{"formula": "BaSnP", "sg": "P4/nmm", "xc": "r2SCAN", "G [GPa]": 14, "elastic modulus (E) [GPa]": 38}
{"formula": "Ga2S3", "sg": "R-3c", "xc": "r2SCAN", "κ_lat along the a axis at 300 K from the phonon Boltzmann equation in r2SCAN [W m-1 K-1]": 2.40, "κ_lat,b (300 K, BTE, r2SCAN) [W m-1 K-1]": 2.40, "lattice thermal conductivity along [001] at 300 K obtained by solving the BTE with r2SCAN force constants [W m-1 K-1]": 3.90, "cutoff MFP giving half of the total lattice thermal conductivity at 300 K by the BTE with the r2SCAN meta-GGA [nm]": 22.8, "mean κ_lat at 300 K with no phonon–isotope scattering (r2SCAN phonon BTE) [W m-1 K-1]": 2.91, "4-phonon to total scattering rate ratio for heat-carrying modes (phonon BTE, r2SCAN, 300 K) [%]": 9.6}
{"formula": "Mg2Sc3CrS8", "sg": "R-3m", "xc": "r2SCAN", "G [GPa]": 30, "elastic modulus (E) [GPa]": 79}
{"formula": "SrAuAs", "sg": "P63/mmc", "case": "(11-24) surface plane", "xc": "r2SCAN", "E_vac − E_VBM [eV]": 3.62}